* an O vacancy with added OH near the interface of SiO2 on Si(001) (model 2), 0.8 Å into the Si from interface 1: DFT-r2SCAN (remark: one site in one model; this method missed its lab check) oxygen-hydrogen bond length, charge state +1 1.019 angstrom, ωe of the O-H stretch, charge state +1 2692 cm⁻¹, harmonic O-D bond-stretching wavenumber, charge state q = +1 1960 cm⁻¹, anharmonic O-D stretching frequency, charge state +1 1662 cm⁻¹
* V_O–2H complex near the Al₂O₃/GaN(0001) interface, 0.8 Å into amorphous Al₂O₃ from interface 1 (Ga face, (0001), of GaN): DFT-r2SCAN (remark: one site in one model; this method missed its lab check) oxygen-hydrogen bond length, charge state +2 0.980 angstrom, ωe of the O-H stretch, charge state +2 3474 cm⁻¹, anharmonic O–H stretching frequency, charge state +2 3251 cm⁻¹, harmonic O-D bond-stretching wavenumber, charge state q = +2 2529 cm⁻¹, anharmonic O-D stretching frequency, charge state +2 2411 cm⁻¹
* oxygen vacancy with an added hydrogen atom near the interface of amorphous HfO₂ deposited on monolayer MoS₂, a-HfO₂ side of interface 1, d = 1.1 Å: r²SCAN+rVV10 (remark: one site in one model; the passivant doesn't stay bonded at the defect; this method missed its lab check) oxygen-hydrogen bond length, charge state +3 1.013 angstrom, ωe of the O-H stretch, charge state +3 2769 cm⁻¹, harmonic O-D bond-stretching wavenumber, charge state q = +3 2016 cm⁻¹, anharmonic O-D stretching frequency, charge state +3 1733 cm⁻¹